DFT results

formula; system; method; remark; result
(101)-oriented SiO2 in the alpha-cristobalite phase with 4.9 surface F atoms per nm²; etch step (*O)3SiF + HF(g) + HF(g) → (*O)2SiF2 + *OH + HF(g) (HF breaking the Si-O back bond, with a second HF as the proton's relay), 1.63 nm² supercell; HSE06-D3(BJ)//r2SCAN+rVV10; r2SCAN+rVV10 missed its lab check on barriers; "activation barrier (from the adsorbed state) 1.05 eV; transition-state energy (relative to the separated reactants) 0.46 eV; reverse barrier (from the adsorbed products) 0.57 eV"
otherwise H-covered Si(001)-2×1; "reaction Si2H5* → SiH* + SiH4(g) (elimination from an adsorbed fragment; the group's SiH3 leaves with one of its own H atoms) at the two atoms of one dimer (Si-Si2H5 and Si-H), 2.36 nm² cell"; rev-vdW-DF2//r2SCAN+rVV10; not checked against measurements; "activation barrier 1.69 eV; reverse barrier (from the adsorbed products) 0.04 eV; overall barrier (largest rise from any state to a later one, desorption included) 1.88 eV"
amorphous Si3N4 with 4.3 NH2 and 4.3 NH per nm²; "reaction [C11H19O2]* + MoCl5 → Cl* + [C11H19O2]MoCl4 at a full inhibitor layer of 2,2,6,6-tetramethyl-3,5-heptanedione (enol) (bound by Hthd + NH2* → C11H19O2* + NH3; 1.7 per nm²), 1.16 nm² cell"; rev-vdW-DF2//r2SCAN+rVV10; "not checked against measurements; a structure isn't fully relaxed; from a constrained structure, not a true saddle; its edge-sharing tetrahedra may be unusually reactive; its electronic state is in doubt; one patch of a glass that a learned potential made; the slab has a lower form"; activation barrier (from the adsorbed state) 5.22 eV
Cl-terminated Si(001)-(2×1); "reaction SiH4(g) + Cl* → SiH3* + HCl(g) (exchange with a surface group; the two bonds swap partners) at a surface Ge atom next to Ge, surface cell area 2.36 nm²"; rev-vdW-DF2//r2SCAN+rVV10; "not checked against measurements; other bonds change too"; "activation barrier (from the adsorbed state) 1.49 eV; transition-state energy (relative to the separated reactants) 1.36 eV; reverse barrier (from the adsorbed products) 1.01 eV"
a-HfO2 surface, OH coverage 6.7 nm⁻²; reaction O-H* + AlCl3 → O-AlCl2* + HCl (first ligand exchange), surface cell area 1.19 nm²; rev-vdW-DF2//r2SCAN+rVV10; "r2SCAN+rVV10 missed its lab check on barriers; a higher saddle may lie on the way; a more strongly bound state lies off this path; one patch of a glass that a learned potential made"; "activation barrier (from the adsorbed state) 0.84 eV; overall barrier (largest rise from any state to a later one, desorption included) 0.97 eV"
bare MgO(100); etch step CHF3(g) → CHF2 (on 1 Mg and 1 O) + F (on 1 Mg) (CHF3 breaking its C-F bond), 1.41 nm² cell; RPBE//r2SCAN+rVV10; not checked against measurements; "activation barrier (from the adsorbed state) 2.54 eV; transition-state energy (relative to the separated reactants) 2.71 eV; reverse barrier 2.31 eV; overall barrier (largest rise from any state to a later one) 2.71 eV"
TiN(111), with a full layer of O in the places of the next N, and H on one O in three; reaction O-H* + HfCl4 → O-HfCl3* + HCl (first ligand exchange), surface cell area 0.93 nm²; r2SCAN+rVV10; "this method missed its lab check on barriers; a higher saddle may lie on the way"; "activation barrier (from the adsorbed state) 0.76 eV; transition-state energy (relative to the separated reactants) -0.60 eV; reverse barrier (from the adsorbed products) 1.00 eV; overall barrier (largest rise from any state to a later one, desorption included) 0.76 eV"
bare Mo(110) slab; "reaction iPrOH → OiPr* + H* (by O-H scission; iPrOH = isopropanol), 1.12 nm² surface unit cell"; optB88-vdW//r2SCAN+rVV10; r2SCAN+rVV10 missed its lab check on barriers; "activation barrier (from the adsorbed state) 0.31 eV; transition-state energy (relative to the separated reactants) -0.77 eV"